Simulation summary

ZnScGe2 (space group I4/mmm) by r²SCAN → interband ε2 (0.5 eV) 74, interband ε2 (0.75 eV) 55, interband ε2 (1 eV) 42, interband ε2 (1.25 eV) 29, interband ε2 (1.5 eV) 26, interband ε2 (2 eV) 25
KBiF6 (space group Ia-3) by r2SCAN + SOC → valence spin splitting 0.00 meV, valence spin splitting coefficient α 0.00 eV Å, conduction spin splitting 0.00 meV, conduction spin splitting coefficient α 0.00 eV Å